First-principles data

When La$_2$CN$_3$Cl (No. 65) is calculated with DFT (r2SCAN), the C$_{11}$ is 111 GPa, the C$_{12}$ is 55.1 GPa, the C$_{13}$ is 49.0 GPa, the C$_{22}$ is 146 GPa, the C$_{23}$ is 55.2 GPa and the C$_{33}$ is 129 GPa.
When Ir$_7$Rh$_2$Y$_3$ (No. 166) is calculated with DFT (r2SCAN), the imaginary dielectric function ε$_2$ (interband only) at 0.5 eV is 99, the imaginary dielectric function ε$_2$ (interband only) at 0.75 eV is 61, the imaginary dielectric function ε$_2$ (interband only) at 1 eV is 55, the imaginary dielectric function ε$_2$ (interband only) at 1.25 eV is 55, the imaginary dielectric function ε$_2$ (interband only) at 1.5 eV is 47 and the imaginary dielectric function ε$_2$ (interband only) at 2 eV is 29.
When Ni$_2$LaCaAs$_2$ (No. 164) is calculated with DFT (r2SCAN), the lightness in the CIE L*a*b* color space is 71, the CIELAB a* is -1, the CIELAB b* (+ yellow, − blue) is 14 and the C* is 15.
When OsGd$_3$ (No. 62) is calculated with DFT (r2SCAN), the N(E$_F$) is 0.68 per eV per atom.
When Sc6GaAl (P4/mmm) is calculated with DFT (r2SCAN), the volume-normalised absorption cross-section of a small spherical particle in water over 400–700 nm is 24 μm²/μm³ and the volume-normalised absorption cross-section of a small spherical particle in water over 700–1350 nm is 4.7 μm²/μm³.
When NbHfB$_3$ (No. 63) is calculated with DFT (r2SCAN), the real permittivity ε′ at 633 nm is 4.2 and the imaginary relative permittivity (2nk) at 633 nm is 21.
When Ir$_2$MgSr$_2$ (No. 15) is calculated with DFT (r2SCAN), the orbital-resolved DOS at E$_F$ for Sr 4d (eV⁻¹ per Sr atom) is 0.31 and the orbital-resolved DOS at E$_F$ for Ir 5d (eV⁻¹ per Ir atom) is 0.72.
When Ag$_2$LaF$_8$ (No. 97) is calculated with DFT (r2SCAN), the average QTAIM charge of Ag is 1.41 e, the average QTAIM charge of La is 2.41 e and the average QTAIM charge of F is -0.65 e.
We ran DFT (r2SCAN) on Y3IrPd2In3 (P-62m) and found that its 4d orbital population per Y atom (occupied states) is 2.0, its centre of gravity of the occupied Y 4d states with respect to the Fermi energy is -2.33 eV, its 5d orbital population per Ir atom (occupied states) is 8.1, its centre of gravity of the occupied Ir 5d states with respect to the Fermi energy is -2.36 eV, its 4d orbital population per Pd atom (occupied states) is 9.3 and its centre of gravity of the occupied Pd 4d states with respect to the Fermi energy is -3.37 eV.
We ran r²SCAN+U on CdNpTiO6 (P-31c) and found that its 4d orbital population per Cd atom (occupied states) is 9.9, its band center ε_4d − E$_{VBM}$ of occupied Cd states is -6.35 eV, its 6d orbital population per Np atom (occupied states) is 1.6, its band center ε_6d − E$_{VBM}$ of occupied Np states is -3.51 eV, its 5f orbital population per Np atom (occupied states) is 3.5 and its band center ε_5f − E$_{VBM}$ of occupied Np states is -1.45 eV.
When the 99Ru Mössbauer spectrum of pentlandite-type RuCo$_8$S$_8$ is calculated with DFT (r2SCAN), the ruthenium isomer shift referenced to metallic ruthenium is -0.54 mm/s, the eQV_zz(Ru) is -0.04 mm/s, the V$_{zz}$ at the Ru nucleus is -0.54 ×10²¹ V/m² and the EFG asymmetry (Ru) is 0.46.
When Zn$_2$TiHf (No. 123) is calculated with DFT (r2SCAN), the formation energy from the elements is -0.22 eV/atom.
When YCu4Zn8 (I4/mmm) is calculated with DFT (r2SCAN), the reflectivity (450 nm) is 52 %, the reflectivity (550 nm) is 64 %, the reflectivity (633 nm) is 70 % and the reflectivity (650 nm) is 70 %.
We ran r²SCAN+rVV10 on TiHg$_3$O$_2$F$_6$ (No. 166) and found that its effective mass of electrons is 0.38 mₑ.
We ran DFT (r2SCAN) on SnPd$_{12}$La$_4$ (No. 229) and found that its shear modulus is 19.1 GPa, its Young modulus is 54.3 GPa, its transverse contraction ratio is 0.42, its ρ is 9.85 g/cm^3, its bulk modulus of elasticity is 119 GPa and its A$_U$ is 0.10.
When Ni$_2$GeF$_8$ (No. 12) is calculated with r²SCAN+U, the shear modulus is 37.7 GPa, the Young modulus is 99.0 GPa, the transverse contraction ratio is 0.31, the ρ is 4.64 g/cm^3, the bulk modulus of elasticity is 86.6 GPa and the A$_U$ is 2.1.
We ran DFT (r2SCAN) on GaAuPd$_2$ (No. 123) and found that its lightness in the CIE L*a*b* color space is 84, its CIELAB a* is -1, its CIELAB b* (+ yellow, − blue) is 6 and its C* is 6.
We ran DFT (r2SCAN) on PdRh$_3$La$_2$As$_4$ (No. 115) and found that its formation energy from the elements is -1.05 eV/atom.
When Mg5Rh2ZnIn2 (P4/mbm) is calculated with DFT (r2SCAN), the orbital-resolved DOS at E$_F$ for Rh 4d (eV⁻¹ per Rh atom) is 0.54, the orbital-resolved DOS at E$_F$ for Zn 3d (eV⁻¹ per Zn atom) is 0.005, the orbital-resolved DOS at E$_F$ for In 5s (eV⁻¹ per In atom) is 0.087 and the orbital-resolved DOS at E$_F$ for In 5p (eV⁻¹ per In atom) is 0.60.
When Cu$_3$Ni (No. 44) is calculated with DFT (r2SCAN), the V$_{zz}$ at the Ni nucleus is -0.45 ×10²¹ V/m², the EFG asymmetry (Ni) is 0.31, the modulus of the nickel nuclear quadrupole coupling e²Qq/h is 1.75 MHz and the highest NQR transition frequency for Ni is 0.889 MHz.
When AlGa$_4$ (No. 123) is calculated with DFT (r2SCAN), the worst-axis ρ$_{0λ}$ is 8.98 ×10⁻¹⁶ Ω m².
We ran DFT (r2SCAN) on Cd$_5$Au$_3$ (No. 140) and found that its lightness in the CIE L*a*b* color space is 92, its CIELAB a* is 0.00, its CIELAB b* (+ yellow, − blue) is 1 and its C* is 1.
When Zn$_2$AuZr (No. 63) is calculated with DFT (r2SCAN), the shear modulus is 44.3 GPa, the Young modulus is 119 GPa, the transverse contraction ratio is 0.34, the ρ is 10.3 g/cm^3, the bulk modulus of elasticity is 125 GPa and the A$_U$ is 0.72.
When UFr$_2$Se$_3$ (No. 63) is calculated with r²SCAN+rVV10, the effective mass of electrons is 8.70 mₑ.